First-principles data

## Br1 Tl1 [Cmcm], electron transport
HSE06 + spin-orbit coupling results
Seebeck coefficient at 300 K (doping 1e+18 per cm³): -445 μV/K
Seebeck coefficient at 300 K (doping 1e+19 per cm³): -255 μV/K
Seebeck coefficient at 300 K (doping 1e+20 per cm³): -99 μV/K
Seebeck coefficient at 300 K (doping 1e+21 per cm³): -25 μV/K

## As1 Bi1 Cu2 O6 [Pnma], 300 K
DFT-r2SCAN results
frequency below which heat is carried (50%): 50 cm-1
frequency below which heat is carried (90%): 226 cm-1

## Zn3(AsO4)2·4H2O [P-1]
DFT-r2SCAN results
rms displacement at 298 K (As, a): 0.090 Å
rms displacement at 298 K (As, b): 0.082 Å
rms displacement at 298 K (As, c): 0.082 Å
rms displacement at 298 K (O, a): 0.117 Å
rms displacement at 298 K (O, b): 0.118 Å
rms displacement at 298 K (O, c): 0.104 Å

## monoclinic Ga2S3
DFT-r2SCAN results
highest polar longitudinal frequency: 429 cm-1
experimental value: Ga2S3 (γ, F-43m): zone-centre LO phonon 10.8 THz, or 360 cm⁻¹ (298 K, infrared reflectivity)